gaseous SeBr2⁺, doublet, cation of: selenium dibromide by ωB97X-D3(BJ) -> charge on the Se atom from Hirshfeld population analysis (HPA) 0.51 e, partial charge per Br atom (Hirshfeld) 0.24 e, Hirshfeld spin on Se 0.62, Hirshfeld spin density on each bromine atom 0.19
gaseous SeOF2⁻, doublet, anion of: difluorooxoselenium by ωB97X-D3(BJ) -> charge on the Se atom from Hirshfeld population analysis (HPA) 0.24 e, charge on the O atom from Hirshfeld population analysis (HPA) -0.41 e, partial charge per F atom (Hirshfeld) -0.42 e, Hirshfeld spin on Se 0.59, Hirshfeld spin on O 0.34, Hirshfeld spin density on each fluorine atom 0.04
gaseous Se(CF3), name: (trifluoromethyl)selenium by ωB97X-D3(BJ) -> charge on the Se atom from Hirshfeld population analysis (HPA) 0.07 e, q_Hirshfeld(CF3) -0.07 e, Hirshfeld spin on Se 0.94, Hirshfeld spin population on the CF3 ligand 0.06
gaseous SeHEt⁻, doublet, in loosely held pieces, anion of: ethylhydridoselenium by ωB97X-D3(BJ) (remark: the ion is at best metastable) -> charge on the Se atom from Hirshfeld population analysis (HPA) -0.82 e, Hirshfeld spin on Se 0.00
gaseous SeH(NHMe)⁻, doublet, in loosely held pieces, anion of: hydrido(methylamido)selenium by ωB97X-D3(BJ) -> charge on the Se atom from Hirshfeld population analysis (HPA) -0.77 e, Hirshfeld spin on Se 0.00
gaseous SeO, name: selenium monoxide by ωB97X-D3(BJ) -> charge on the Se atom from Hirshfeld population analysis (HPA) 0.24 e, charge on the O atom from Hirshfeld population analysis (HPA) -0.24 e, Hirshfeld spin on Se 1.29, Hirshfeld spin on O 0.71
gaseous Se(iPr)⁺, triplet, cation of: isopropylselenium by ωB97X-D3(BJ) -> charge on the Se atom from Hirshfeld population analysis (HPA) 0.67 e, q_Hirshfeld(iPr) 0.33 e, Hirshfeld spin on Se 1.79, Hirshfeld spin population on the isopropyl ligand 0.21
gaseous Se(OH)(OiPr)⁻, doublet, anion of: hydroxo(isopropoxo)selenium by ωB97X-D3(BJ) -> charge on the Se atom from Hirshfeld population analysis (HPA) -0.15 e, Hirshfeld charge on the OH ligand -0.36 e, Hirshfeld partial charge of the isopropoxo ligand -0.49 e, Hirshfeld spin on Se 0.69, Hirshfeld spin population of the OH ligand 0.15, Hirshfeld spin population (Nα − Nβ) of the iPrO moiety 0.16